Simulation summary

- gaseous BiF5, name: bismuth pentafluoride: binary-encounter-Bethe (BEB) theory on Hartree-Fock orbitals with an ωB97M-V threshold (remark: not checked against measurements) electron-impact total ionization cross section (TICS) at 500 eV 4.71 Å², electron-impact total ionization cross section (TICS) at 1000 eV 3.02 Å²
- gaseous [TaF5]2, name: tantalum pentafluoride dimer: binary-encounter-Bethe (BEB) theory on Hartree-Fock orbitals with an ωB97M-V threshold (remark: not checked against measurements; its ionization threshold is unsure; Hartree-Fock's electronic state may differ from DFT's) electron-impact total ionization cross section (TICS) at 500 eV 9.69 Å², electron-impact total ionization cross section (TICS) at 1000 eV 6.26 Å²
- gaseous N2, name: nitrogen: binary-encounter-Bethe (BEB) theory on Hartree-Fock orbitals with an ωB97M-V threshold (remark: not checked against measurements; its ionization threshold is unsure) electron-impact total ionization cross section (TICS) at 500 eV 1.45 Å², electron-impact total ionization cross section (TICS) at 1000 eV 0.901 Å²
- gaseous TaF5, name: tantalum pentafluoride: binary-encounter-Bethe (BEB) theory on Hartree-Fock orbitals with an ωB97M-V threshold (remark: not checked against measurements; Hartree-Fock's electronic state may differ from DFT's) electron-impact total ionization cross section (TICS) at 500 eV 5.01 Å², electron-impact total ionization cross section (TICS) at 1000 eV 3.23 Å²
- gaseous PF5, name: phosphorus pentafluoride: binary-encounter-Bethe (BEB) theory on Hartree-Fock orbitals with an ωB97M-V threshold (remark: not checked against measurements; its ionization threshold is unsure) electron-impact total ionization cross section (TICS) at 500 eV 4.39 Å², electron-impact total ionization cross section (TICS) at 1000 eV 2.84 Å²
- gaseous MoF6, name: molybdenum hexafluoride: binary-encounter-Bethe (BEB) theory on Hartree-Fock orbitals with an ωB97M-V threshold (remark: not checked against measurements; Hartree-Fock's electronic state may differ from DFT's) electron-impact total ionization cross section (TICS) at 500 eV 5.68 Å², electron-impact total ionization cross section (TICS) at 1000 eV 3.68 Å²